{"compound": "SiH2F* → SiH2* + F* on the Si-terminated (10-11) surface of hexagonal MoSi2", "method": "r2SCAN+rVV10//rev-vdW-DF2", "remark": "the same calculation in rev-vdW-DF2 missed its lab check; the surface itself rearranges; a pose with a barely broken bond is lower; further bonds break past the saddle", "activation barrier from the adsorbed reactant [eV]": 0.05}
{"compound": "an extra Co atom in amorphous Al2O3", "system": "Fermi level at mid-gap", "method": "DD-PBE0 on r2SCAN geometries", "remark": "not checked against measurements; a learned potential made the glass", "most stable charge state [e]": 2}